DFT results

Compound; Space group; Method; Remark; Result
K7Co7O16; P-4; r²SCAN+U; -; "density 3.12 g/cm³; energy above competing phases 123 meV/atom"
erbium manganese ruthenium boride Er2Mn3Ru4B6; R-3m; r²SCAN; 4f moments left out; "net moment per magnetic atom with spins free to turn 1.23 μB; magnetisation with spins free to turn 0.23 T"